Simulation summary

| crystal | space group | system | theory | result | experiment |
|---|---|---|---|---|---|
| TiS2 (titanium disulfide) | Cmce, orthorhombic | - | rev-vdW-DF2 | density 3.18 g/cm³; energy above competing phases 12 meV/atom | TiS2 (P-3m1): density = 3.22 g/cm³ (293 K) |
| (10-11)-oriented Cr3C2N surface | P-62m, hexagonal | no spin | r2SCAN | work function 4.6 eV | - |